DFT results

crystal; symmetry; case; method; ⁷³Ge quadrupolar coupling constant [MHz]; Voronoi spin population of the atom [electrons]
rutile GeO2; P42/mnm; Al on Ge's site next to Ga on Ge's site, charge -1, spin 1/2, about Cs symmetry, nucleus: Ge with 6 O at 1.86 to 1.93 Å, 3.32 Å from the atom with the most spin; r²SCAN on HSE06 geometries; -21.3; -0.002